compound	symmetry	method	result
Ba1 Ir1 O6 Pt1	P312	DFT-r2SCAN	E(VB) − E(VB−1) in the spin channel of the valence-band maximum 0.07 eV
triclinic bikitaite (LiAlSi<sub>2</sub>O<sub>6</sub>·H<sub>2</sub>O)	-	DFT-r2SCAN	bulk modulus 58 GPa
Ba2Mg12Ag7	P-6	DFT-r2SCAN	d<sub>NN</sub>(Mg–Ag) 2.66 Å; d<sub>NN</sub>(Ba–Mg) 3.58 Å; d<sub>NN</sub>(Ba–Ag) 3.60 Å
Ba3 Mg1 O6 Pt1	R-3c	DFT-r2SCAN	electron density-of-states effective mass 14 m0; 300 K effective density of conduction-band states N<sub>C</sub> 1.4e+21 cm^-3; spacing of the two lowest CBs 0.00 eV; hole effective mass m<sub>h</sub>* 3.4 m0; m<sub>h</sub>* (DOS) 7.4 m0; effective valence band density of states (300 K) 5e+20 cm^-3
Cs2 S6 Th1 U1	Fm-3m	DFT-HSE06	calculated energy gap 1.55 eV
Ga1 Hf1 Pt1	P-62m	DFT-r2SCAN	perceptual lightness L* 77; a* coordinate in CIELAB color space -4; colour coordinate b* 0.00; chroma in the CIE L*a*b* colour space 4
Ba<sub>3</sub>SiO<sub>5</sub> (tribarium silicate)	P-43m	DFT-r2SCAN	average Bader volume of Ba 25.3 Å³; average Bader volume of Si 2.9 Å³; average Bader volume of O 17.3 Å³
HfZr12Bi3	Pmmm	DFT-r2SCAN	minimum Zr–Zr interatomic distance 2.76 Å; d<sub>NN</sub>(Hf–Zr) 3.15 Å; d<sub>NN</sub>(Zr–Bi) 3.16 Å